When the Σ3 (552)/(112)[1-10] asymmetric tilt grain boundary in bcc Mo is calculated with r2SCAN (remark: not checked against measurements), the work of separation into two free surfaces is 4.45 J/m².
We ran r2SCAN on Σ3 [1-10] tilt ATGB in fcc Rh with (441) and (225) terminating planes (remark: not checked against measurements) and found that its work of separation into two free surfaces is 4.54 J/m².